DFT results

Task: estimate the r2SCAN result for the RuAl(110)/O-terminated α-quartz SiO2(0001) coincidence interface with Ni substituted on Al sites (substitutional at the Al site under greatest compression, 1.26 nm² per solute, 10:6 supercell matching, rotation 0°, in-plane strain in SiO2 of 1.1% and -1%) (remark: not checked against measurements; an idealized interface, with no sites tried inside the SiO2; the partner has distorted; the host has moments that may be an artifact; the interface was relaxed in a higher electronic state).
Answer: segregation energy from a substitutional site in bulk RuAl (negative if bound) 0.42 eV

Task: estimate the r2SCAN result for silicon substituting for ruthenium at the Σ7 (321)[-111] symmetric tilt grain boundary in CsCl-type RuAl (solute swapped for a Ru atom 1.5 Å from the plane of the boundary, one per 1.00 nm² of boundary area) (remark: not checked against measurements; the solute relaxes over 1 Å off that site).
Answer: segregation energy from a substitutional site in bulk RuAl (negative if bound) -0.39 eV

Task: estimate the r2SCAN result for aluminum on Ru sites in the RuAl(110) / Si-terminated 3C-SiC(111) coincidence interface (1.64 nm² per antisite atom, 13:20 surface unit cells, rotation angle 16.1°, misfit strains of 0.8% and -1.3% taken up by SiC) (remark: not checked against measurements; an idealized interface, with no sites tried inside the SiC; the host has moments that may be an artifact).
Answer: segregation energy from a substitutional site in bulk RuAl (negative if bound) (most stable site) -0.29 eV

Q: What does PBEsol give for substitutional Co on Ru sites at the RuAl(110)/TiN(111) interface (N-terminated TiN) (one solute per 1.64 nm² of interface, lattice-matched at 13:21 surface cells with a 11.3° twist, mismatch strain of 1.7% and -1.2% taken up by TiN) (remark: not checked against measurements; an idealized interface, with no sites tried inside the TiN)?
A: The segregation energy from a substitutional site in bulk RuAl (negative if bound) (most stable site) is -0.48 eV.

Q: What does r2SCAN give for Co substituting for Ru at the coincidence interface of RuAl(110) with Ta-terminated WC-type TaN(0001) (solute replacing the most open Ru atom, one per 1.51 nm², 6:10 surface-cell coincidence, 24.7° rotation, strain on TaN 1.6% and -0.5%) (remark: not checked against measurements; an idealized interface, with no sites tried inside the TaN)?
A: The segregation energy from a substitutional site in bulk RuAl (negative if bound) is 0.38 eV.